Simulation summary

Task: estimate the DFT (PBEsol) result for the band of the Si-O stretch of OH bonded to Ir and Si (one mode per cell) at the reacting site after the step O-H* + Ir(EtCp)(cod) → O-Ir(cod)* + EtCpH (cod = 1,5-cyclooctadiene) on α-cristobalite SiO2(101) with 4.9 single silanols per nm² (1.6 nm² cell) (remark: not checked against measurements; another conformer than in r2SCAN+rVV10; the product may have lower forms; rough, from few k-points).
Answer: IIR per cell (in-plane, x + y) 250 km/mol

Q: What does DFT (PBEsol) give for the band of the umbrella of SiH3 bonded to Si (one mode per cell) at the reacting site after the step SiH3CH3(g) → SiH3* + CH3* (at two bonded surface atoms (bare Si and bare Si)) on Si(110) slab with H atoms on the remaining surface sites (1.3 nm² cell) (remark: not checked against measurements; the product may have lower forms)?
A: The infrared intensity I⊥ (per cell, field perpendicular to the surface plane) is 73 km/mol.

Task: estimate the r2SCAN+rVV10 result for the band of the rock of CH3 bonded to Pt (mixed with the bend of CH bonded to two C and Pt; 5 modes per cell) at the reacting site after the step Pt(MeCp)Me3 → Pt(MeCp)Me2* + Me* on bare Ir(111) surface (1.0 nm² cell) (remark: not checked against measurements; other bonds also changed, which the equation doesn't show; the product may have lower forms).
Answer: infrared intensity I⊥ (per cell, field perpendicular to the surface plane) 12 km/mol

Q: What does DFT (PBEsol) give for the band of the bend of OH bonded to Ga (mixed with the bend of OH bonded to two Zn; the higher in wavenumber of 2 such; one mode per cell) at the reacting site after the step O-H* + AlMe3 → O-AlMe2* + CH4 on amorphous InGaZnO₄ surface with 6.9 OH groups per nm² (1.2 nm² cell) (remark: not checked against measurements; one small patch, and a learned potential made the glass; the product may have lower forms; rough, from few k-points)?
A: The IIR per cell (in-plane, x + y) is 300 km/mol.

Q: What does r2SCAN+rVV10 give for the band of the wag of BH2 bonded to B and N (mixed with the twist of BH2 bonded to B and N; the higher in wavenumber of 2 such; one mode per cell) at the reacting site after the step N-H* + B2H6 → N-B2H5* + H2 on (0001) face of beta-Si₃N₄ carrying 6.0 NH₂ sites and 6.0 NH sites per nm² (1.5 nm² cell) (remark: not checked against measurements; the product may have lower forms)?
A: The infrared intensity I⊥ (per cell, field perpendicular to the surface plane) is 30 km/mol.

Task: estimate the r2SCAN+rVV10 result for the band of the O-H stretch of OH bonded to two Hf (the higher in wavenumber of 2 such; one mode per cell) at the reacting site after the step O-H* + O-MoO2Cl* → (O)2MoO2* + HCl (earlier: MoO2Cl2 binds at O-H and loses Cl as HCl) on hydroxylated m-HfO₂(001) (7.6 μ-OH per nm²) (1.1 nm² cell) (remark: not checked against measurements; the product may have lower forms).
Answer: infrared intensity I⊥ (per cell, field perpendicular to the surface plane) 14 km/mol

Task: estimate the r2SCAN+rVV10 result for the band of the antisymmetric C-H stretch of CH3 bonded to three Ru (2 modes per cell) at the reacting site after the step GaMe3 → GaMe2* + Me* on bare Ru(0001) surface (1.0 nm² cell) (remark: not checked against measurements; the product may have lower forms).
Answer: infrared intensity I⊥ (per cell, field perpendicular to the surface plane) 0.1 km/mol